crystal & symmetry & system & functional & remark & result \\
\hline
In4CuIr & Fmmm, no. 69 & Ni_Cu defect, 1 in 4 & HSE06 & - & substitutional energy -0.3 eV \\
ordered YSe0.75S0.25 & Pm-3m, no. 221 & - & SCAN & - & DOS near EF (about ±0.4 eV) 0.486 states/eV per atom \\
rock-salt ScS & Fm-3m & Gd substituting for Sc, 1 in 16 & PBEsol & - & DOS near EF (about ±0.4 eV) 0.558 states/eV per atom; spin polarization P close to the Fermi level -6.19 %; total spin moment per cell 6.484 μB; max. atomic spin moment ms 6.812 μB \\
TiAl3 & I4/mmm & Fe substituting for Al (site 2 of 5), 8.33% Fe & r2SCAN & - & DOS near EF (about ±0.4 eV) 0.424 states/eV per atom; spin polarization P close to the Fermi level 1.37 %; total spin moment per cell 2.109 μB; max. atomic spin moment ms 2.571 μB \\
IrFeTi2 & Fm-3m, no. 225 & (110) slab, 8.5 Å film & PBEsol & - & work function Φ 4.5 eV \\
CsAgCdTe2 & I-4m2 & - & PBEsol & - & calculated max. energy gap near EF 0.978 eV; calculated occupied-unoccupied gap 0.978 eV \\
CoRu3V4 & P4/mmm, no. 123 & (110) slab, 10.5 Å film & optPBE-vdW & - & DOS near EF (about ±0.2 eV) 1.212 states/eV per atom; spin polarization P close to the Fermi level 13.97 %; max. atomic spin moment ms 1.253 μB \\
CdLiCsO2 & C2/m, no. 12 & neutral H_i defect, 30-atom cell, from the pure elements & optB88-vdW & doubtful: it includes the strain energy of another functional's geometry & formation energy E_f 0.9 eV \\